With r2SCAN, we obtain for a (001)-oriented monoclinic InCuAu3 surface (P21/c) (16.6 Å film) a WF of 4.6 eV.

Calculations on a (100)-oriented orthorhombic AuTa5 surface (Cmmm) (5.1 Å film) with r²SCAN+SOC yield a WF of 4.0 eV.

With LDA, we obtain for a (010)-oriented monoclinic IrTe5 surface (C2/m) (4.1 Å film) a WF of 4.5 eV.

Calculations on a slab model of the (001) surface of lanthanum monosilicide (about 12 Å thick) with PBEsol yield a WF of 3.2 eV.

With PBEsol, we obtain for the (010) surface of NbRuP (Pnma) (5.6 Å film) a WF of 4.5 eV.

Calculations on a (100)-oriented orthorhombic InAuCa surface (Pnma) (3.6 Å film) with WC yield a WF of 2.3 eV.

Calculations on a slab model of the (001) surface of Al2CoHf (about 13 Å thick (on the ordered crystal's own axes)) with LDA yield a WF of 4.1 eV.

With r2SCAN, we obtain for a (001)-oriented monoclinic PdFeSb4 surface (P21/c) (6.4 Å film) (remark: doubtful) a WF of 4.5 eV.

Calculations on a slab model of the (110) surface of AlAg2Ti (about 8 Å thick, with Ta for the outermost Ti) with vdW-DF-C09 yield a WF of 4.4 eV.

Calculations on a (001)-oriented monoclinic Al4Cu2Co surface (C2/m) (8.0 Å film) with HISS yield a WF of 3.9 eV.

Calculations on a sheet of NbSn2S4Se2 (C2/m) (1 layer) with HSE06+D3(BJ) (remark: doubtful) yield a WF of 5.6 eV.

With r2SCAN, we obtain for the (010) surface of Ca4AuAgN2 (Amm2) (5.3 Å film) a WF of 3.0 eV.

Calculations on the (10-10) surface of Sc3ZnN (R-3c) (5.3 Å film) with r2SCAN yield a WF of 3.2 eV.

Calculations on the (111) surface of Ca6Mg2O (Fm-3m) (17.5 Å film) with PBEsol yield a WF of 3.4 eV.

Calculations on a (100)-oriented monoclinic Nb4Ta2CN5 surface (C2/m) (5.6 Å film) with r2SCAN yield a WF of 3.4 eV.

Calculations on a (110)-oriented tetragonal AlIr2W surface (P4/mmm) (4.0 Å film) with PBEsol yield a WF of 4.9 eV.

With HSE06, we obtain for a (100)-oriented tetragonal Sn3AuBa surface (I4mm) (5.0 Å film) a WF of 4.0 eV.

Calculations on a (111)-oriented cubic Ni6Sc2B surface (Fm-3m) (8.6 Å film) with r2SCAN yield a WF of 4.4 eV.

Calculations on a (100)-oriented tetragonal gallium antimonide surface (I-4m2) (10.9 Å film) with HSEsol yield a WF of 4.5 eV. In the lab, GaSb (F-43m) shows a work function of 4 eV (single crystal, (100) face, p-type).

Calculations on a slab model of the (100) surface of Ga3ZnLa (about 9 Å thick, with Tl for the outermost Ga) with AM05 yield a WF of 3.6 eV.

With r2SCAN, we obtain for a (111)-oriented bcc strontium surface (8.1 Å film) a WF of 2.5 eV. Experiment gives Sr (phase not stated) a work function of 2.59 eV (relatively uncertain value, thermionic emission).

With BLYP, we obtain for a (110)-oriented tetragonal ZnPt3V2 surface (P4/mmm) (3.8 Å film) a WF of 4.3 eV.

With PBEsol, we obtain for the (001) surface of Au2Ag3 (Immm) (7.2 Å film) a WF of 4.3 eV.

With PBEsol, we obtain for a (101)-oriented tetragonal Ag3Pt2 surface (I4/mmm) (11.0 Å film) a WF of 4.8 eV.

With N12, we obtain for a (100)-oriented tetragonal TaZr2Ge2 surface (P4/mbm) (10.4 Å film) a WF of 3.5 eV.

Calculations on a (100)-oriented tetragonal CoCaSi surface (P4/nmm) (13.5 Å film) with HSE06 yield a WF of 3.5 eV.

Calculations on a slab model of the (11-20) surface of AlCu2Ca (about 10 Å thick, with Ga for the outermost Al) with HSE06 yield a WF of 3.7 eV.

With r²SCAN+D4, we obtain for a (100)-oriented tetragonal Cd2SeTe surface (P4/nmm) (6.2 Å film) a WF of 4.9 eV.

With HSE06, we obtain for a (100)-oriented tetragonal GaAu2LaSi surface (P4/nmm) (4.3 Å film) (remark: doubtful) a WF of 3.9 eV.

With r²SCAN+rVV10, we obtain for a (10-10)-oriented hexagonal Co5Mo surface (P-62m) (11.3 Å film) (remark: doubtful) a WF of 4.6 eV.

Calculations on a (11-20)-oriented trigonal ZrHfCTe surface (P-3m1) (7.0 Å film) with rev-vdW-DF2 yield a WF of 4.2 eV.

Calculations on the (010) surface of YScMn2CSi2 (Cm) (5.5 Å film) with r2SCAN yield a WF of 3.9 eV.